Simulation summary

formula  space group  case  theory  remark  me* [m₀]  experimental value
PbTe  P63mc  on the lattice of HgTe  r2SCAN meta-GGA  -  0.44  unstrained PbTe (halite, Fm-3m): electron mass = 0.21 m_e (density-of-states)
AgCd2GaS4  Pmn21  -1.5% biaxial strain in the (001) plane  GLLB-SC  -  0.18  -
Pb3Cd2S5  I4/mmm  -0.75% biaxial strain in the (100) plane  r2SCAN+rVV10  doubtful  0.26  -
C7H6ClNO2  P-1  at 3 GPa  rVV10  doubtful  4.31  -
Rb₂HgSnSe₄  I4̄2m, tetragonal  -  DFT-LDA  doubtful  0.21  -
Lu₂SSe₂  C2, monoclinic  -  PBEsol+D3(BJ)  -  0.35  -
CaLaAuSSe₂  Cmcm, orthorhombic  at 8 GPa  GGA-PBEsol  -  0.47  -
SnH₃Cl  Cmc2₁, orthorhombic  -  vdW-DF  -  0.55  -
ZrO₂  Pca2₁, orthorhombic  -  HSE06 hybrid DFT  doubtful  2.13  -
ordered PbSe₀.₈Te₀.₂  R3m, rhombohedral  -  BEEF-vdW  -  0.66  -
InSbS₃  P3m1, trigonal  -  DFT-LDA  -  0.26  -
RbAgC₂  P4₂/mmc, tetragonal  -  DFT-LDA  doubtful: it relaxed to a cell whose proportions differ from the given one's by over 8%  0.33  -